Crystal & Symmetry & Method & Isochoric specific heat capacity (298 K) [J/g·K] \\
\hline
MgMn2O4 & Imma & r²SCAN+U & 0.650 \\